First-principles data

When monoclinic LaAlGeO₅ (C2/c, #15) is calculated with HSE06 hybrid DFT, the formation energy is -2.9 eV/atom.

When monoclinic SrTiO₃ (P2₁/m, #11) is calculated with SevenNet-l3i5 (machine-learned potential), the formation energy is -3.1 eV/atom. When SrTiO3 (Pm-3m) is measured, the formation enthalpy is -1672.4 kJ/mol (298 K).

When orthorhombic ZrSiO₄ (Pmn2₁, #31) is calculated with HSE06 hybrid DFT, the formation energy is -2.9 eV/atom. When ZrSiO4 (phase not stated) is measured, the formation enthalpy is -2033.4 kJ/mol (298 K).

We ran HSE06 hybrid DFT on tetragonal AgCuAlInTe₄ (I4̄, #82) and found that its formation energy is -0.5 eV/atom.

When orthorhombic LaMn₂SiN (Cmcm, #63) is calculated with DFT (PBEsol) (remark: not the ground state), the formation energy is -0.8 eV/atom.

When monoclinic Ti₃VMoC₅ (Cm, #8) is calculated with DFT (PBEsol), the formation energy is -0.7 eV/atom.

We ran DFT (PBEsol) on orthorhombic ordered Cd₀.₅Zn₀.₅Se (Pmn2₁, #31) and found that its formation energy is -0.6 eV/atom.

We ran r2SCAN meta-GGA on a sheet of NbMo3S4Se4 (Cm) (1 layer) (remark: doubtful: it includes the strain energy of another functional's geometry) and found that its formation energy is -0.9 eV/atom.

When Sn3S4Se2 (R3) is calculated with LAK (remark: doubtful: it includes the strain energy of another functional's geometry), the formation energy is -0.4 eV/atom.

We ran r2SCAN meta-GGA on hexagonal Mg₆ZnInGa (P6̄2c, #190) and found that its formation energy is -0.1 eV/atom.

We ran vdW-DF-C09 on tetragonal Pt₂Ni₃Pd₃Ge₄Si₄ (I4mm, #107) (remark: doubtful: it includes the strain energy of another functional's geometry) and found that its formation energy is -0.4 eV/atom.

We ran PET-OMAD-S (machine-learned potential) on rhombohedral Ir₄Sb₄SeS₃ (R3, #146) and found that its formation energy is -0.5 eV/atom.

When rhombohedral Ba₈Sr₆Ir (R3̄, #148) is calculated with DFT (PBEsol), the formation energy is -0.1 eV/atom.

We ran HSE06 hybrid DFT on trigonal CsFeGaF₆ (P312, #149) and found that its formation energy is -2.8 eV/atom.

When BeNaAgSnSe4 (I-4) is calculated with PBEsol+D3(BJ) (remark: doubtful: it includes the strain energy of another functional's geometry), the formation energy is -0.4 eV/atom.

We ran HSE06 hybrid DFT on orthorhombic CdTe (Pnma, #62) and found that its formation energy is -0.5 eV/atom. When CdTe (ZnS type, F-43m) is measured, the formation enthalpy is -24.33 kcal/mol (298 K).